DFT results

Ni3 Ti2 [Cmcm, orthorhombic] by r2SCAN => elastic stiffness C44 27.1 GPa, elastic stiffness C55 65.0 GPa, elastic stiffness C66 52.1 GPa